When an O atom (bonded to 2 In and 1 Ga; 3.10 Å from the defect) at an O vacancy (charge +2; the missing O was bonded to 1 In, 1 Ga and 1 Zn; nearest metals In at 2.2 Å, Zn at 2.2 Å, Ga at 2.8 Å, Zn at 3.1 Å and In at 3.5 Å) in amorphous InGaZnO4 of low density (5.24 g/cm³) is calculated with HSE06 on r2SCAN geometries (remark: such values missed their lab check; a learned potential made the glass; includes a lasting rearrangement of the glass), the C_Q(¹⁷O) is 5.52 MHz.